Crystal & Case & Functional & Remark & Result \\
\hline
gas-phase reaction TeH(NCO) → Te + HNCO & - & transition-state theory on CCSD(T)//PBE0-D3(BJ) & not checked against measurements; the products need a change of spin & decadic logarithm of k∞ in s⁻¹ at a temperature of 200 °C -5.5; decadic logarithm of k∞ in s⁻¹ at a temperature of 300 °C -2.2; decadic logarithm of k∞ in s⁻¹ at a temperature of 400 °C 0.1 \\
amorphous InGaZnO$_4$ cooled from the melt at 270 K/ps & O atom (bonded to 1 In and 3 Zn; 3.12 Å from the defect) at interstitial H (charge -1; as H on metal; nearest metals Zn at 1.6 Å, In at 2.1 Å, Ga at 2.3 Å, Ga at 2.9 Å and Ga at 3.0 Å) & DFT-r2SCAN & such values missed their lab check; a learned potential made the glass; usually not the lowest form at this charge & ¹⁷O C_Q 2.46 MHz; asymmetry parameter η of the electric field gradient tensor 0.61 \\
otherwise H-terminated Si(110) & reaction SiH2CH3* + H* → SiH2* + CH4(g) (elimination from an adsorbed fragment; the group's CH3 leaves with the other site's H) at two bonded surface atoms (Si-SiH2CH3 and Si-H), 1.25 nm² cell & transition-state theory on HSE06-D3(BJ)//r²SCAN+rVV10 with a ωB97M-V cluster correction & not checked against measurements & base-10 logarithm of the rate constant in s⁻¹ for crossing the activation barrier at 400 °C -8.5; base-10 logarithm of the rate constant in s⁻¹ for crossing the activation barrier at 600 °C -3.4; base-10 logarithm of the rate constant in s⁻¹ for crossing the activation barrier at 800 °C -0.2; base-10 logarithm of the rate constant in s⁻¹ for crossing the activation barrier at 1000 °C 2.0 \\
bare Ru(0001) surface & RuO4 adsorbed on a full inhibitor layer of benzenethiol (bound by PhSH → C6H5* + S* + ½ H2; 1.9 per nm²), 1.57 nm² cell, gas at 10 Pa & transition-state theory on optB88-vdW//r²SCAN+rVV10 & not checked against measurements; the inhibitors move aside, over an unknown barrier; with estimated vibrations & log10 θ$_{eq}$ of the intact molecule at 250 °C, neglecting reactions 0.0 \\
single gas-phase pair of neutral Pb and Bi atoms & lowest electronic state found, spin-unrestricted & scalar-relativistic Hartree-Fock & unlike r2SCAN's & N$_α$ − N$_β$ at R = 0.9 Å 3 \\
amorphous In-Ga-Zn-O (In:Ga:Zn = 2:2:1) & In atom (neighbours O at 2.09, 2.14, 2.17, 2.20 and 2.39 Å; nearest metal Ga at 3.08 Å; 3.12 Å from the defect) at interstitial H (charge +1; as a hydroxyl; nearest metals Ga at 2.5 Å, Ga at 2.5 Å, In at 2.6 Å, Ga at 2.7 Å and In at 3.1 Å) & HSE06 ΔSCF on r²SCAN geometries & not checked against measurements; a learned potential made the glass; without the cell's charged background, about 0.2 eV higher per unit of positive charge & In 3d core-level shift (CLS) from the mean In binding energy in the pristine film 0.75 eV \\
hafnon (HfSiO$_4$) & vacant Hf site, net spin 1 μB at charge +1 and 0 μB at charge 0 & DFT-r2SCAN & this method missed its lab check & transition level ε(+1/0) measured from the VBM 0.23 eV; transition level ε(+1/0) measured down from the CBM 5.76 eV \\
amorphous In-Zn mixed oxide with a molar In-to-Zn ratio of 5:1 & Zn atom (neighbours O at 1.94, 1.98 and 2.05 Å; H at 1.73 Å; nearest metal Zn at 3.07 Å; 1.73 Å from the defect) at an O vacancy holding two H (charge +2; as one H on metal and a hydroxyl; the missing O was bonded to 4 In and 1 Zn; nearest metals Zn at 2.0 Å, In at 2.3 Å, In at 2.6 Å, In at 2.7 Å and In at 2.8 Å) & LAK on r²SCAN geometries & such values missed their lab check; a learned potential made the glass & C_Q(⁶⁷Zn) 22.4 MHz; asymmetry parameter η of the electric field gradient tensor 0.26 \\
gas-phase reaction Sn(iPr)(NMe2)3 → Sn(NMe2)3 + iPr & - & ωB97M-V//PBE0-D3(BJ) & - & bond dissociation energy at 298 K (as an enthalpy) 236.8 kJ/mol; reaction Gibbs energy, Δ$_r$G, at T = 298 K and p = 1 bar 178 kJ/mol; reaction Gibbs energy, Δ$_r$G, at T = 500 K and p = 1 bar 136 kJ/mol; reaction Gibbs energy, Δ$_r$G, at T = 700 K and p = 1 bar 94 kJ/mol \\
HfF$_4$ in the amorphous phase & reaction Hf(C2H5)* + F* + Zn(C2H5)2(g) → Hf(C2H5)2* + ZnF(C2H5)(g) at a top Hf atom (originally bonded to 6 F), 1.39 nm² cell & rev-vdW-DF2//r²SCAN+rVV10 & not checked against measurements; one site of one small amorphous model & energy of reaction for ligand uptake 1.09 eV \\
the reactant complex of the gas-phase reaction CoCp(CO) + Si(NH2)4 → CoH(NHSi(NH2)3)Cp(CO) & triplet; second reactant: a molecular model of an amino group; surface modeled: silicon nitride & ωB97M-V//ωB97X-D3(BJ) & not checked against measurements & 298 K enthalpy referenced to the isolated reactants -61.3 kJ/mol \\
nitrogen on oxygen's site in a stack of monoclinic ZrO$_2$(010) sandwiched between TiN(001) electrodes & 9.8 Å from the electrode's outer plane at interface 1, in the monoclinic ZrO2, at a site bonded to 3 Zr, 9.2×10¹³ per cm² & LAK & one site in one model; not checked against measurements & E$_f$ at the electrode's E$_F$ (N$_2$ and O$_2$ molecule references) 3.03 eV \\
(Ca, Mo) co-doped monoclinic HfO$_2$ (P21/c) with 6.25% Ca and 6.25% Mo on the cation sites & stress-free, one quasi-random Hf28Ca2Mo2O64 cell & DFT-r2SCAN & not checked against measurements & energy difference from the polar Pca2_1 phase, E − E(Pca2_1) -45.9 meV per formula unit \\
gas-phase C$_2$H$_5$I fragmenting into C$_2$H$_5$ and atomic iodine & parent molecule: iodoethane & PBE0-D3(BJ)//ωB97X-D3(BJ) & not checked against measurements & BDE(0 K) 2.32 eV \\
single gas-phase pair of neutral Y and Ta atoms & lowest electronic state found, relative to the separate atoms & scalar-relativistic r²SCAN & not checked against measurements & two-body interaction energy at 0.8 Å separation 583.0 eV; two-body interaction energy at 0.9 Å separation 357.3 eV; two-body interaction energy at 1 Å separation 221.0 eV \\
V_O near the a-SiO$_2$/a-InGaZnO$_4$ interface & 0.1 Å into the amorphous SiO2 from interface 2, at a site bonded to 2 In + 1 Si & DFT-HSE06 & one site in one model; a metastable level; a nearby site is lower; a lower state of another sort isn't counted; this method missed its lab check; includes rebonding & vertical trap level E$_T$ − E$_V$(a-InGaZnO$_4$) for charge +1 → +2 0.54 eV; relaxation energy after the vertical transition from charge +1 to +2 2.05 eV; configuration-coordinate difference ΔQ between the +2 and +1 charge states 10.3 amu^½ Å \\